{"compound": "NbW3Mo8", "space_group": "Cmmm, orthorhombic", "method": "vdW-DF", "remark": "doubtful: it includes the strain energy of another functional's geometry", "heat of formation [eV/atom]": -0.01}
{"compound": "Ir5Co9", "space_group": "P3m1, trigonal", "method": "HSE", "remark": "doubtful", "heat of formation [eV/atom]": -0.12}
{"compound": "PdPt3Si4", "space_group": "Pm, monoclinic", "method": "LDA", "remark": "doubtful: it includes the strain energy of another functional's geometry", "heat of formation [eV/atom]": -0.70}
{"compound": "ScTiGe4", "space_group": "Amm2, orthorhombic", "method": "GGA-PBEsol", "heat of formation [eV/atom]": -0.59}